Compound; System; Method; Remark; Result
thermal ALD of Al3Ti on Al-terminated Al3Ti(110) from Ti(N(CH3)2)3Cp, then Al(CH3)2Cl, then H2; doses: 10 Pa for 2 s then 100 Pa for 10 s then 100 Pa for 10 s, with 5 s purges; a mean-field microkinetic model on optB88-vdW//rev-vdW-DF2 (worse than guessing on published processes); "this model missed its lab check; the model has no sink for the precursor's carbon, so any that stays limits growth; saturation is unsure, as dense layers rebuild the surface; no growth of Al3Ti, with solid TiC favoured; that may be false, as this functional puts deposition too far uphill; not yet steady"; "net GPC (Al, 200 °C) -0.022 atoms/nm²; net GPC (Ti, 200 °C) 0.00 atoms/nm²"
thermal ALD of CuAl2 on Al-terminated θ-CuAl2(001) from Cu(P(CH3)3)Cp, then Al(N(CH3)2)3, then H2; doses: 10 Pa for 2 s then 100 Pa for 10 s then 100 Pa for 10 s, with 5 s purges; a mean-field microkinetic model on rev-vdW-DF2 (worse than guessing on published processes); "this model missed its lab check; the precursor already loosens a ligand as it lands; the model has no sink for the precursor's carbon, so any that stays limits growth; saturation is unsure, as dense layers rebuild the surface; self-limited growth, off the film's composition, with solid C favoured; not yet steady"; "net GPC (Al, 100 °C) 0.064 atoms/nm²; net GPC (Cu, 100 °C) 0.36 atoms/nm²; net GPC (Al, 400 °C) 0.00 atoms/nm²; net GPC (Cu, 400 °C) 0.39 atoms/nm²"
ABC-type thermal ALD process for Al3Ta on Al-terminated Al3Ta(110) (A = Ta(N(CH3)2)5, B = Al(CH3)3, C = H2); doses: 10 Pa for 2 s then 100 Pa for 10 s then 100 Pa for 10 s, with 5 s purges; a mean-field microkinetic model on optB88-vdW//rev-vdW-DF2 (worse than guessing on published processes); "this model missed its lab check; the model has no sink for the precursor's carbon, so any that stays limits growth; saturation is unsure, as dense layers rebuild the surface; no growth of Al3Ta, with solid TaC favoured; that may be false, as this functional puts deposition too far uphill; not yet steady"; "net GPC (Al, 100 °C) 0.00 atoms/nm²; net GPC (Ta, 100 °C) 0.00 atoms/nm²"
Co(CO)3(NO)/purge/AlH3(N(CH3)3)/purge sequence for thermal CoAl ALD on Al/Co-terminated CoAl(110); doses: 10 Pa for 2 s then 100 Pa for 10 s, with 5 s purges; a mean-field microkinetic model on optB88-vdW//rev-vdW-DF2 (worse than guessing on published processes); "this model missed its lab check; growth from the precursor alone may be false; the model has no sink for the precursor's carbon, so any that stays limits growth; saturation is unsure, as dense layers rebuild the surface; the cycles deposit an excess of the co-reactant's metal, off the film's composition, with solid Al2O3 favoured; the co-reactant alone keeps depositing its own metal"; "net GPC (Al, 400 °C) 1.1e+07 atoms/nm²; net GPC (Co, 400 °C) 0.96 atoms/nm²"
thermal ALD of IrAl on Al/Ir-terminated IrAl(110) from IrH(PF3)4, then AlI3, then H2; doses: 10 Pa for 2 s then 100 Pa for 10 s then 100 Pa for 10 s, with 5 s purges; a mean-field microkinetic model on rev-vdW-DF2 (worse than guessing on published processes); "this model missed its lab check; growth from the precursor alone may be false; no growth of IrAl, with solid AlF3 favoured; that may be false, as this functional puts deposition too far uphill"; "net GPC (Al, 100 °C) 0.00 atoms/nm²; net GPC (Ir, 100 °C) 0.00 atoms/nm²"
thermal ALD of TiAl on Al-terminated γ-TiAl(110) from Ti(N(CH3)2)4, then Al(CH3)2Cl, then H2; doses: 10 Pa for 2 s then 100 Pa for 10 s then 100 Pa for 10 s, with 5 s purges; a mean-field microkinetic model on r2SCAN+rVV10//rev-vdW-DF2 (worse than guessing on published processes); "this model missed its lab check; the model has no sink for the precursor's carbon, so any that stays limits growth; saturation is unsure, as dense layers rebuild the surface; the slab's lower magnetic state isn't used; no growth of TiAl, with solid TiC favoured; that may be false, as this functional puts deposition too far uphill"; "net GPC (Al, 100 °C) 0.00 atoms/nm²; net GPC (Ti, 100 °C) 0.00 atoms/nm²"
thermal ALD of RhAl on Al/Rh-terminated RhAl(110) from [RhCl(CO)2]2, then Al(N(CH3)2)3, then H2; doses: 10 Pa for 2 s then 100 Pa for 10 s then 100 Pa for 10 s, with 5 s purges; a mean-field microkinetic model on optB88-vdW//rev-vdW-DF2 (worse than guessing on published processes); "this model missed its lab check; growth from the precursor alone may be false; the model has no sink for the precursor's carbon, so any that stays limits growth; unlimited, CVD-like growth from an endless supply of gas, with solid C favoured; the amount may depend on the film's assumed reach"; "net GPC (Al, 300 °C) 64 atoms/nm²; net GPC (Rh, 300 °C) 62 atoms/nm²"
thermal ALD of NiAl on Al/Ni-terminated NiAl(110) using Ni(CH2CHCH2)2, Al(CH3)3 and H2 in sequence; doses: 10 Pa for 2 s then 100 Pa for 10 s then 100 Pa for 10 s, with 5 s purges; a mean-field microkinetic model on RPBE//rev-vdW-DF2 (worse than guessing on published processes); "this model missed its lab check; growth from the precursor alone may be false; the model has no sink for the precursor's carbon, so any that stays limits growth; no growth of NiAl, with solid C favoured; that may be false, as this functional puts deposition too far uphill"; "net GPC (Al, 200 °C) 0.00 atoms/nm²; net GPC (Ni, 200 °C) 0.00 atoms/nm²"